Computed values

Compound & Symmetry & Case & Method & Result \\
\hline
HfAuCl$_{6}$ & #2 & - & HSE06+D3(BJ) & density of states N(E) averaged over approximately E$_{F}$ ± 0.2 eV 0.537 states/eV per atom \\
SrCuZn$_{2}$Ga & #44 & - & DFT (LDA) & density of states N(E) averaged over approximately E$_{F}$ ± 0.2 eV 0.486 states/eV per atom \\
Ru$_{5}$Ni & #187 & uniaxial [1-100] strain of +2.4% & DFT-HSE06 & density of states N(E) averaged over approximately E$_{F}$ ± 0.2 eV 0.674 states/eV per atom; E(ε) − E(0) 10.63 meV/atom; σ (uniaxial, tension positive) 11.08 GPa \\
RhPtGe & #216 & - & DFT-r2SCAN & density of states N(E) averaged over approximately E$_{F}$ ± 0.2 eV 0.349 states/eV per atom; ⟨v$_{F}$⟩ 8.408 10⁵ m/s \\
ordered NbAs$_{0.25}$P$_{0.75}$ & #5 & - & mBEEF & density of states N(E) averaged over approximately E$_{F}$ ± 0.2 eV 0.110 states/eV per atom \\
ScAgCuIn & #216 & +1% biaxial strain parallel to (001) & SG4 & density of states N(E) averaged over approximately E$_{F}$ ± 0.2 eV 0.380 states/eV per atom; ⟨v$_{F}$⟩ 5.908 10⁵ m/s; E(ε) − E(0) 0.955 meV/atom; direction-averaged in-plane stress σ$_{ip}$ (positive for tension) 0.873 GPa \\
Ga2AlAsSb2 & P3m1 & - & MS-PBEl & density of states N(E) averaged over approximately E$_{F}$ ± 0.2 eV 0.033 states/eV per atom \\
Pd$_{5}$Pt & #123 & in the Pd$_{5}$Ni lattice & OFR2 & density of states N(E) averaged over approximately E$_{F}$ ± 0.2 eV 1.954 states/eV per atom \\
Ca3Sn & Pm-3m & - & WC & density of states N(E) averaged over approximately E$_{F}$ ± 0.2 eV 0.702 states/eV per atom \\
LiPdP & #216 & in the CuPdP lattice & DFT-r2SCAN & density of states N(E) averaged over approximately E$_{F}$ ± 0.2 eV 0.495 states/eV per atom; ⟨v$_{F}$⟩ 7.553 10⁵ m/s; direction-averaged Drude plasma frequency 7.359 eV; orientation-averaged ρλ product 7.245 10⁻¹⁶ Ω m² \\
Zr4CdGa & I422 & +1% uniaxial strain along [110] & DFT-r2SCAN & density of states N(E) averaged over approximately E$_{F}$ ± 0.2 eV 0.993 states/eV per atom; E(ε) − E(0) 0.391 meV/atom; σ (uniaxial, tension positive) 0.885 GPa \\
CaHfNbIr$_{2}$ & #119 & in the CaTiNbIr$_{2}$ lattice & LDA (VWN) & density of states N(E) averaged over approximately E$_{F}$ ± 0.2 eV 0.536 states/eV per atom \\
AuCu$_{5}$ & #189 & - & DFT-PBEsol & density of states N(E) averaged over approximately E$_{F}$ ± 0.2 eV 0.315 states/eV per atom \\
Hf$_{3}$RuN$_{4}$ & #65 & in the Hf$_{3}$TiN$_{4}$ lattice & DFT (LDA) & density of states N(E) averaged over approximately E$_{F}$ ± 0.2 eV 0.580 states/eV per atom \\
ZrTaNb$_{2}$N$_{4}$ & #99 & - & DFT-HSE06 & density of states N(E) averaged over approximately E$_{F}$ ± 0.2 eV 0.346 states/eV per atom \\
W2TiCr3 & Amm2 & - & DFT-PBEsol & density of states N(E) averaged over approximately E$_{F}$ ± 0.2 eV 0.540 states/eV per atom; polycrystalline shear modulus in the Voigt-Reuss-Hill approximation 103.9 GPa; isotropic Young's modulus in the Voigt–Reuss–Hill (VRH) scheme 274.4 GPa; ν (Hill average) 0.320; polycrystalline longitudinal sound velocity 5.754 km/s; shear sound speed (polycrystalline) 2.961 km/s \\